Calculated properties

We ran r2SCAN+rVV10 on Nb substituting for Sn in Cu2ZnSnS4 [Pmn21] (1 in 4) and found that its net spin moment of the cell is 1 μB and its largest spin moment on one atom is 0.660 μB.
When Sr substituting for La (site 2 of 3) in La2O3 [R-3] (1 in 12) is calculated with r2SCAN meta-GGA, the net spin moment of the cell is 1 μB and the largest spin moment on one atom is 0.128 μB.